WC-type molybdenum mononitride(11-20) slab, 7.1 Å slab | DFT-r2SCAN | average nearest-neighbor distance: 2.116 Å | film thickness measured between the outermost atomic centers: 5.589 Å | shortest interatomic contact: 2.069 Å
ordered Hf0.5Zr0.5O2(110) slab [I4_1/a, No. 88], 3.6 Å slab | DFT-PBE | electron affinity χ: 2.25 eV
CoNiAs2 [P-3m1], (11-20) surface, 7.2 Å film | DFT-PBE | work function φ: 4.95 eV
Li3Al2GaO6(010) slab [C2/m, No. 12], 8.5 Å slab | r2SCAN+D4 | valence band maximum below the vacuum level: 6.27 eV
MnP-type nickel monogermanide(010) slab, 3.5 Å slab | DFT-PBE | work function φ: 4.84 eV
HfSnS4 [Imma], (110) surface, 10.3 Å film | vdW-DF | electron affinity χ: 4.99 eV
TiMo, (010) film, about 12 Å thick ({110} on the underlying cubic axes), with Al for the outermost Ti | DFT-r2SCAN | work function φ: 4.51 eV
Bi4Sb2Te9, neutral Bi-on-Sb antisite in a sheet, 30-atom cell | DFT-PBEsol | electron affinity χ: 4.38 eV